Au3Cu (Pm-3m, cubic), under biaxial strain of +0.5% in the (001) plane | PBE (remark: doubtful) | density of states within about 0.2 eV of the Fermi level: 0.263 states/eV per atom
Cu2TeS4, 2D sheet | HSEsol (remark: doubtful: the step to a band edge, which was taken from another method's bands, may not hold here) | electron affinity: 4.99 eV
SrAl4 (I4/mmm, tetragonal), biaxially strained by +1.6% in the (100) plane, cell otherwise fixed | PBEsol (remark: without LO-TO splitting) | top optical phonon: 348 cm-1
WMoSe4 (P-6m2, hexagonal), under 4 GPa | GFN1-xTB (tight binding) | volume: 18.1 Å³/atom